Simulation summary

[the study of adsorption in HSE06+D4 (starting from r2SCAN's structures)] HfZrO4 (space group P21), (102) surface: F* adsorption energy ΔE_ads (hybrid DFT, HSE06+D4) = 0.82 eV
[r2SCAN+rVV10] Sr₂PdHO₂ (space group #71), (001) slab: γ_surf = 0.88 J/m^2
[r²SCAN] Cu₂₃O₁₂ (space group #2): shear modulus = 6 GPa, E = 19 GPa
[r2SCAN+rVV10] CaBe₂As₂ (space group #62): formation energy = -0.73 eV/atom
[r²SCAN] HfNi₃ (space group #194): mass density = 11.70 g cm⁻³, energy relative to competing phases = 11 meV per atom, E_coh = 5.57 eV/atom, Fermi-level density of states = 0.27 per eV per atom
[r²SCAN] Ni₂Sn (space group #194): formation energy = -0.10 eV/atom
[G0W0@r2SCAN] Al₂Ge₅O₁₃ (space group #15), gap: G0W0: theoretical minimum direct G0W0 band gap without excitonic effects = 5.75 eV
[r²SCAN] Y₂Po₂O₇ (space group #227): shear modulus = 71 GPa, E = 183 GPa
[r²SCAN] Ti2Pb2C (space group R-3m): maximum local magnetic moment = 0.05 Bohr magnetons, net magnetization = 0.04 T, absolute spin polarisation at the Fermi level = 23 %
[HSE] BiCmV₆O₁₈ (space group #1): theoretical Eg (direct) = 4.02 eV
[r2SCAN+U+rVV10] MnCrHfO₇ (space group #163): mass density = 5.40 g cm⁻³, energy relative to competing phases = 48 meV per atom
[HSE] KLiO (space group #129): theoretical energy band gap = 3.10 eV
[r²SCAN] Sc₂HfPd₂Sn (space group #141): formation energy = -0.70 eV/atom
[r²SCAN] AgHg₂GaS₄ (space group #121), (001) slab: γ_surf = 0.18 J/m^2
[r²SCAN] Sr₃Ru₅O₁₅(O₂) (space group #2), (001) slab: γ_surf = 0.34 J/m^2
[r²SCAN] SrTa2Sb2O9 (space group R32): average volume per atom = 16.6 Å³ per atom
[DD-r2SCANH with spin-orbit coupling] K₄PbI₆ (space group #167): theoretical energy band gap = 4.24 eV
[r2SCAN+rVV10 (on a learned potential's structures, which DFT didn't relax again where its forces were small, with any size correction from that potential's own relaxations)] alpha-PbO2-type SnO₂ (space group #60), ion: O, by: vacancy, directions: 1: migration energy for vacancy-mediated O diffusion along the most favorable pathway = 1.18 eV
[the study of a defect (r2SCAN+rVV10, against HSE06's band edges, with one trapped carrier's self-interaction removed)] ZnInGa₂AsS₄ (space group #1), N_S center: ΔHf of the defect at EF = E_VBM + Eg/2 in its most favorable growth limit = 1.86 eV
[r²SCAN] Mg₂AuO₂Cl (space group #166), (0001) slab: γ_surf = 0.41 J/m^2
[HSE] NaAgMgSnO4 (space group P21/c): theoretical Eg (direct) = 2.86 eV
[r²SCAN] Zr3As (space group Cmcm), (130) surface: γ_surf = 1.68 J/m^2
[band alignment in G0W0 (on r2SCAN's bands)] Ca₃WO₆ (space group #146), (11-20) slab, against: GaN (remark: about 0.4 eV more on a face of like energy): E_CBM − E_CBM(GaN) at the G₀W₀ level = 1.30 eV
[GGA-PBEsol] LiMg₂Hf₂TaN₆ (space group #70), (113) slab: γ_surf = 1.46 J/m^2